Simulation summary

LAK run on TiN (remark: doubtful: the k-mesh, or the interpolation on it, may be too coarse) finished: density of states within about 0.4 eV of the Fermi level = 0.405 states/eV per atom
DFT-LDA run on SnSeTe in P3m1, isolated sheet, 4 ML (remark: doubtful) finished: work function = 5.3 eV
WC run on rutile CrO2 in P42/mnm, (0 0 1) facet, 7.2-Å-thick slab finished: surface energy = 1.9 J/m²
GFN1-xTB (tight binding) run on ordered Ge4.5Si12.5P in Cm, small pair separation finished: interaction energy of the pair (negative for attraction) = -0.561 eV